DFT results

Task: estimate the DFT-r2SCAN result for monoclinic Mg₂Zn₂Si₅P₇ (space group P2, monoclinic).
Answer: density 2.76 g/cm³, energy above competing phases 105 meV/atom and cohesive energy 3.66 eV/atom

Q: What does DFT-r2SCAN give for orthorhombic PbBi₂Ta₂O₉ (space group Fmm2, orthorhombic)?
A: The density is 9.51 g/cm³, the energy above competing phases is 10 meV/atom and the cohesive energy is 5.75 eV/atom.